DFT results

Compound  Symmetry  Method  ΔHf [eV per atom]
Ti3Ru4Sb  R-3m  BEEF-vdW  -0.61
Mg2Pb3GeSn2Te8  C2/m  DFT-PBEsol  -0.39